DFT results

| formula | symmetry | case | theory | remark | result |
|---|---|---|---|---|---|
| monoclinic ZrO2 | P21/c | Ga on Zr's site next to a vacancy of O | r2SCAN | - | ΔE relative to the closest pair (lowest found, q = +1, d = 4.91 Å) 0.81 eV; ΔE relative to the closest pair (lowest found, q = +1, d = 5.02 Å) 0.87 eV |
| wurtzite AlN | No. 186 | pair made of a beryllium dopant on an aluminum site and a calcium dopant on an aluminum site | r2SCAN | - | ΔE relative to the closest pair (lowest found, q = -2, d = 4.37 Å) -0.06 eV |
| B4 ZnO | - | pair made of a silicon dopant on a zinc site and an oxygen monovacancy | r2SCAN | Si_Zn–v_O(+4) may not be converged | ΔE relative to the closest pair (lowest found, q = +4, d = 3.23 Å) 0.04 eV; ΔE relative to the closest pair (lowest found, q = +4, d = 3.79 Å) -0.25 eV; ΔE relative to the closest pair (lowest found, q = +4, d = 4.57 Å) -0.33 eV |
| alpha-Ge | - | pair made of a substitutional arsenic dopant and a substitutional gallium dopant | r2SCAN | - | ΔE relative to the closest pair (lowest found, q = 0, d = 4.01 Å) 0.28 eV; ΔE relative to the closest pair (lowest found, q = 0, d = 4.71 Å) 0.33 eV; ΔE relative to the closest pair (lowest found, q = 0, d = 5.68 Å) 0.35 eV |
| baddeleyite-type HfO2 | - | pair made of a tungsten dopant on a hafnium site and an oxygen monovacancy | r2SCAN | - | ΔE relative to the closest pair (lowest found, q = +4, d = 4.87 Å) -0.22 eV; ΔE relative to the closest pair (lowest found, q = +4, d = 4.98 Å) -0.21 eV |
| zinc-blende GaAs | - | pair made of a tellurium dopant on an arsenic site and a gallium monovacancy | r2SCAN | - | ΔE relative to the closest pair (lowest found, q = -2, d = 4.7 Å) 0.64 eV |
| wurtzite GaN | P63mc | Mg on Ga's site next to Zn on Ga's site | r2SCAN | - | ΔE relative to the closest pair (lowest found, q = -2, d = 4.5 Å) -0.20 eV |
| rock-salt MgO | - | pair made of an aluminum dopant on a magnesium site and an oxygen monovacancy | r2SCAN | - | ΔE relative to the closest pair (lowest found, q = +3, d = 3.64 Å) -0.18 eV; ΔE relative to the closest pair (lowest found, q = +3, d = 4.7 Å) -0.18 eV |